Simulation summary

We ran DFT-PBEsol on Ag₂O₃ in Fdd2 (strained +3.38% in shear between [010] and [001]) and found that its total energy per atom referenced to zero strain is 2.203 meV atom⁻¹ and its σ_shear is 1.689 GPa.
We ran DFT-r2SCAN on BeMg₂Te₅Zn₂ in I4̄m2 (uniaxial [110] strain of -2.4%) and found that its total energy per atom referenced to zero strain is 1.981 meV atom⁻¹ and its uniaxial normal stress (compression negative) is -0.869 GPa.
We ran r²SCAN+D3(BJ) on Zr2TiSn2Se10 in P3m1 (-1.6% uniaxial strain along [1-100]) and found that its total energy per atom referenced to zero strain is 2.326 meV atom⁻¹ and its uniaxial normal stress (compression negative) is -1.793 GPa.
When CdSe₃Te₂Zn₄ in Cm ((001) biaxial strain, ε∥ = +1.6%, ε⊥ = 0) is calculated with DFT-r2SCAN, the total energy per atom referenced to zero strain is 5.027 meV atom⁻¹ and the average in-plane stress (tensile positive) is 1.861 GPa.